compound & space group & method & (1/ρ)(dρ/dT) at room temperature [% per K] & electrical resistivity at 77 K [micro-ohm cm] & electrical resistivity ρ at room temperature of a 8 nm wire oriented along the most favourable of the three axes [micro-ohm cm] & current-weighted carrier mean free path ℓ (300 K) [nm] & Drude momentum relaxation time at room temperature [fs] & Wiedemann–Franz electronic thermal conductivity at room temperature [W/(m·K)] \\
\hline
AlZnIr$_2$ & P4/mmm & DFT-r2SCAN & 0.36 & 0.48 & 12 & 40 & 36 & 250 \\
ZnY$_4$Te$_3$ & Cmmm & PBEsol + spin-orbit coupling & 0.35 & 8.0 & 57 & 8.7 & 18 & 17 \\
ZnCaGe & P$\bar{6}$m2 & DFT-r2SCAN & 0.35 & 22 & 130 & 6.6 & 8.5 & 6.2 \\
ordered TiGe$_{0.25}$Si$_{0.75}$ & P2$_1$/m & DFT-r2SCAN & 0.41 & 2.1 & 61 & 15 & 38 & 29 \\
dhcp copper & - & DFT-r2SCAN & 0.37 & 0.28 & 7.5 & 36 & 31 & 370 \\
NaCl-type thulium monobismuthide & - & DFT-r2SCAN & 0.35 & 5.1 & 95 & 29 & 38 & 28 \\
L12 lanthanum tristannide & Pm$\bar{3}$m & DFT-r2SCAN & 0.34 & 6.0 & 39 & 4.0 & 3.5 & 28 \\
CaZn2Al2 & I4/mmm & DFT-r2SCAN & 0.38 & 1.1 & 21 & 15 & 14 & 85 \\
Al$_8$Si & I4/mmm & DFT-r2SCAN & 0.39 & 0.48 & 12 & 15 & 9.5 & 170 \\
MoB-type tungsten monoboride & - & DFT-r2SCAN & 0.40 & 1.9 & 25 & 7.6 & 9.3 & 49 \\
TiHf$_2$N & Immm & DFT-r2SCAN & 0.39 & 4.0 & 25 & 6.2 & 13 & 26 \\
ZnSc$_3$O & Cmcm & DFT-r2SCAN & 0.37 & 7.2 & 33 & 5.4 & 16 & 14 \\
L12 Rh$_3$V & - & DFT-r2SCAN & 0.37 & 1.3 & 23 & 10 & 15 & 70 \\